Relaxed structures from a DFT study of a free-standing 1.41 nm thick (112) film of Al3Hf (I4/mmm); D022 structure, 6 atomic layers

They can include metastable forms, forms that only their symmetry keeps from distorting, and reference structures, such as a clean host or a free molecule. Many lattices were held, and may come from another functional.

A film (18 Al and 6 Hf atoms), relaxed in PBEsol:
24
Lattice="5.2207 0 0 0 5.5423 0 0 0 26.7" pbc="T T F"
Al 2.826 0 7.411
Al 0.474 1.446 7.524
Al 0.474 4.096 7.524
Hf 3.101 2.771 7.576
Hf 4.532 0 9.739
Al 1.948 1.405 9.854
Al 4.585 2.771 9.881
Al 1.948 4.138 9.854
Al 0.786 0 12.147
Al 3.425 1.385 12.175
Hf 0.819 2.771 12.218
Al 3.425 4.158 12.175
Hf 2.268 0 14.482
Al 4.883 1.386 14.525
Al 4.883 4.156 14.525
Al 2.3 2.771 14.553
Al 3.722 0 16.819
Al 1.139 1.367 16.846
Al 1.139 4.176 16.846
Hf 3.775 2.771 16.961
Hf 5.206 0 19.124
Al 2.612 1.325 19.176
Al 2.612 4.217 19.176
Al 0.261 2.771 19.289

A film (18 Al and 6 Hf atoms), relaxed in r2SCAN:
24
Lattice="5.2207 0 0 0 5.5423 0 0 0 26.7" pbc="T T F"
Al 2.796 0 7.41
Al 0.479 1.452 7.521
Al 0.479 4.091 7.521
Hf 3.105 2.771 7.562
Hf 4.526 0 9.727
Al 1.942 1.404 9.852
Al 4.584 2.771 9.878
Al 1.942 4.139 9.852
Al 0.785 0 12.143
Al 3.424 1.384 12.173
Hf 0.817 2.771 12.216
Al 3.424 4.158 12.173
Hf 2.27 0 14.484
Al 4.884 1.387 14.527
Al 4.884 4.155 14.527
Al 2.302 2.771 14.557
Al 3.723 0 16.822
Al 1.145 1.368 16.848
Al 1.145 4.175 16.848
Hf 3.782 2.771 16.973
Hf 5.203 0 19.138
Al 2.608 1.32 19.179
Al 2.608 4.223 19.179
Al 0.291 2.771 19.29
